Computed values

Q: What does transition-state theory on r2SCAN+rVV10 give for the reaction O-H* + WF6 → O-WF5* + HF (first ligand exchange) on low-cristobalite SiO2(101) carrying 2.4 TMS-capped sites (OSiMe3) and 2.4 OH per nm² (1.63 nm² surface cell) (remark: this method missed its lab check on barriers)?
A: The base-10 log of the elementary-step rate constant, in s⁻¹, from the adsorbed initial state at 300 °C is 3.6 and the base-10 log of the elementary-step rate constant, in s⁻¹, from the adsorbed initial state at 400 °C is 4.8.